Dicarbonyl(cyclopentadienyl)(ethyl)ruthenium adsorbed on a full inhibitor layer of acetylacetone (enol) (bound by Hacac → C5H7O2* + ½ H2; 3.4 per nm²) on TiN(100) (clean surface) (in-plane cell area 1.78 nm²) was studied in transition-state theory on optB88-vdW//r2SCAN+rVV10 (remark: not checked against measurements; its electronic state is in doubt; with estimated vibrations), where its log10(k_des/s⁻¹) for molecular desorption at 150 °C equals 11.4 and its log10(k_des/s⁻¹) for molecular desorption at 250 °C equals 12.7. H2 adsorbed on β-Si3N4(0001) with 6.0 OH and 6.0 NH per nm², carrying the product of O-H* + Mo(NtBu)2(NMe2)2 → O-Mo(NtBu)2(NMe2)* + HNMe2 (in-plane cell area 1.50 nm²) was studied in transition-state theory on HSE06-D3(BJ)//r2SCAN+rVV10 (remark: not checked against measurements; the precursor's own reaction is doubtful; the slab has a lower form), where its log10(k_des/s⁻¹) for molecular desorption at 150 °C equals 12.1, its log10(k_des/s⁻¹) for molecular desorption at 250 °C equals 12.3, its log10(k_des/s⁻¹) for molecular desorption at 350 °C equals 12.3 and its log10(k_des/s⁻¹) for molecular desorption at 450 °C equals 12.4. Within transition-state theory on ωB97M-V//r2SCAN+rVV10, tricarbonyl(trimethylenemethane)ruthenium adsorbed on a full inhibitor layer of phenol (bound by phenol + OH* → C6H5O* + H2O; 4.1 per nm²) on amorphous SiO2 surface with an OH density of 4.1 nm⁻² (in-plane cell area 1.45 nm²) (remark: not checked against measurements; one patch of a glass that a learned potential made; the slab has a lower form; with estimated vibrations) is found to have a log10(k_des/s⁻¹) for molecular desorption at 150 °C of 11.2 and a log10(k_des/s⁻¹) for molecular desorption at 250 °C of 12.4. (cyclopentadienyl)tris(dimethylamido)hafnium adsorbed on (0001) face of 4H-SiC with a single OH on every outermost silicon (in-plane cell area 0.98 nm²) was studied in transition-state theory on rev-vdW-DF2//r2SCAN+rVV10 (remark: not checked against measurements; on the hexagonally stacked one of this polytype's two terraces), where its log10(k_des/s⁻¹) for molecular desorption at 150 °C equals 12.9. Within transition-state theory on r2SCAN+rVV10, (1,3-cyclohexadiene)(methylcyclopentadienyl)iridium adsorbed on a full inhibitor layer of aniline (bound by aniline → C6H6N* + ½ H2; 5.4 per nm²), less one molecule per cell, on bare Cu(111) surface (in-plane cell area 1.48 nm²) (remark: not checked against measurements; with estimated vibrations) is found to have a log10(k_des/s⁻¹) for molecular desorption at 150 °C of 12.1. Within transition-state theory on rev-vdW-DF2//r2SCAN+rVV10, H2O adsorbed on a full inhibitor layer of ethanethiol (bound by EtSH → C2H5S* + ½ H2; 6.1 per nm²) on bare W(110) (1.48 nm² cell) (remark: r2SCAN+rVV10 missed its lab check on layers' densities and losses) is found to have a log10(k_des/s⁻¹) for molecular desorption at 150 °C of 12.7, a log10(k_des/s⁻¹) for molecular desorption at 250 °C of 12.7, a log10(k_des/s⁻¹) for molecular desorption at 350 °C of 12.6 and a log10(k_des/s⁻¹) for molecular desorption at 450 °C of 12.6. B2H6 adsorbed on H-passivated Ge(100)-2×1 with each dimer atom bonded to one H (in-plane cell area 1.28 nm²) was studied in transition-state theory on ωB97M-V//r2SCAN+rVV10 (remark: not checked against measurements), where its log10(k_des/s⁻¹) for molecular desorption at 150 °C equals 12.4, its log10(k_des/s⁻¹) for molecular desorption at 250 °C equals 12.8, its log10(k_des/s⁻¹) for molecular desorption at 350 °C equals 13.0 and its log10(k_des/s⁻¹) for molecular desorption at 450 °C equals 13.2. Within transition-state theory on optB88-vdW//r2SCAN+rVV10, bis(cyclopentadienyl)dimethylhafnium adsorbed on a full inhibitor layer of acetic acid (bound by AcOH → C2H3O2* + ½ H2; 7.6 per nm²), less one molecule per cell, on bare Ru(0001) surface (in-plane cell area 1.57 nm²) (remark: not checked against measurements; with estimated vibrations) is found to have a log10(k_des/s⁻¹) for molecular desorption at 150 °C of 11.5 and a log10(k_des/s⁻¹) for molecular desorption at 250 °C of 12.7. Tetrakis(dimethylamido)hafnium adsorbed on a full inhibitor layer of octylphosphonic acid (bound by OctPO3H2 + OH* → PC8H17O3* + H* + H2O; 5.0 per nm²), less one molecule per cell, on amorphous HfO2 surface with an OH density of 6.7 nm⁻² (in-plane cell area 1.19 nm²) was studied in transition-state theory on ωB97M-V//r2SCAN+rVV10 (remark: not checked against measurements; one patch of a glass that a learned potential made; the reference layer relaxed to a lower form; with estimated vibrations), where its log10(k_des/s⁻¹) for molecular desorption at 150 °C equals 10.6 and its log10(k_des/s⁻¹) for molecular desorption at 250 °C equals 12.2. (cyclopentadienyl)indium adsorbed on a full inhibitor layer of butanethiol (bound by BuSH → C4H9S* + ½ H2; 5.9 per nm²), less one molecule per cell, on bare Mo(110) surface (in-plane cell area 1.54 nm²) was studied in transition-state theory on optB88-vdW//r2SCAN+rVV10 (remark: not checked against measurements; with estimated vibrations), where its log10(k_des/s⁻¹) for molecular desorption at 150 °C equals 11.9 and its log10(k_des/s⁻¹) for molecular desorption at 250 °C equals 12.7. Bis(tert-butylimido)bis(dimethylamido)molybdenum adsorbed on H-passivated Si(100)-2×1 with each dimer atom bonded to one H (in-plane cell area 2.36 nm²) was studied in transition-state theory on HSE06-D3(BJ)//r2SCAN+rVV10 (remark: not checked against measurements), where its log10(k_des/s⁻¹) for molecular desorption at 150 °C equals 10.7 and its log10(k_des/s⁻¹) for molecular desorption at 250 °C equals 12.4. Within transition-state theory on optB88-vdW//r2SCAN+rVV10, MoCl5 adsorbed on a full inhibitor layer of (dimethylamino)dimethyl(3,3,3-trifluoropropyl)silane (bound by SiMe2(C2H4CF3)(NMe2) + H* → SiC5H10F3* + C2H7N; 1.8 per nm²) on amorphous Al2O3 surface with an OH density of 7.2 nm⁻² (in-plane cell area 1.11 nm²) (remark: not checked against measurements; one patch of a glass that a learned potential made; the slab has a lower form; with estimated vibrations) is found to have a log10(k_des/s⁻¹) for molecular desorption at 250 °C of 11.3. H2 adsorbed on a-Ta2O5, 4.7 OH·nm⁻², with O-Ru(C5H5)(CO)2* from CpRu(CO)2Et (O-H* + RuCpEt(CO)2 → O-Ru(C5H5)(CO)2* + C2H6) (in-plane cell area 1.27 nm²) was studied in transition-state theory on r2SCAN+rVV10 (remark: not checked against measurements; one patch of a glass that a learned potential made; the slab has a lower form), where its log10(k_des/s⁻¹) for molecular desorption at 450 °C equals 13.1. H2 adsorbed on hydroxylated monoclinic ZrO2(-111), with 4.5 bridging OH per nm², carrying the product of O-H* + Mo(NtBu)2(NMe2)2 → O-Mo(NtBu)2(NMe2)* + HNMe2 (in-plane cell area 1.33 nm²) was studied in transition-state theory on rev-vdW-DF2//r2SCAN+rVV10 (remark: not checked against measurements), where its log10(k_des/s⁻¹) for molecular desorption at 250 °C equals 13.0, its log10(k_des/s⁻¹) for molecular desorption at 350 °C equals 13.0 and its log10(k_des/s⁻¹) for molecular desorption at 450 °C equals 13.0. Pentakis(dimethylamido)tantalum adsorbed on a full inhibitor layer of acetic acid (bound by AcOH → C2H3O2* + ½ H2; 5.2 per nm²) on pristine cubic TaN(100), distorted (in-plane cell area 1.54 nm²) was studied in transition-state theory on optB88-vdW//r2SCAN+rVV10 (remark: not checked against measurements; its electronic state is in doubt; the ideal slab's distortion is peculiar to this cell; with estimated vibrations), where its log10(k_des/s⁻¹) for molecular desorption at 150 °C equals 11.9. Within transition-state theory on HSE06-D3(BJ)//r2SCAN+rVV10, tetrakis(dimethylamido)hafnium adsorbed on a full inhibitor layer of (dimethylamino)trimethylsilane (bound by SiMe3(NMe2) + H* → SiC3H9* + C2H7N; 2.8 per nm²) on native cobalt oxide, modelled as wurtzite CoO(0001) with 5.7 bridging OH/nm² (in-plane cell area 1.40 nm²) (remark: not checked against measurements; with estimated vibrations) is found to have a log10(k_des/s⁻¹) for molecular desorption at 150 °C of 12.8. Within transition-state theory on ωB97M-V//r2SCAN+rVV10, H2 adsorbed on amorphous WO3 with 4.1 OH per nm² (a model of tungsten's native oxide), carrying the product of MoO2(acac)2 → MoO2(acac)* + acac* (in-plane cell area 1.46 nm²) (remark: not checked against measurements; one patch of a glass that a learned potential made; the precursor's own reaction is doubtful) is found to have a log10(k_des/s⁻¹) for molecular desorption at 150 °C of 12.7, a log10(k_des/s⁻¹) for molecular desorption at 250 °C of 12.7, a log10(k_des/s⁻¹) for molecular desorption at 350 °C of 12.7 and a log10(k_des/s⁻¹) for molecular desorption at 450 °C of 12.7.